Simulation summary

r²SCAN predicts that EuY2S3 (P-3m1) has an enthalpy of formation of -2.34 eV per atom.

r²SCAN+U+rVV10 gives V3SeI3Br4 (P1) a calculated bandgap of 0.59 eV.

HSE06 predicts that ScSnTaO6 (P42nm) has a calculated E_g^dir of 4.23 eV, a calculated fundamental gap including spin–orbit effects of 4.23 eV and a calculated min. direct gap (incl. SOC) of 4.23 eV.

r²SCAN predicts that 237Np Mössbauer spectroscopy of Li4Np3VSe8 (R-3m) has an isomer shift (IS) at the Np site relative to NpAl2 of 13 mm/s.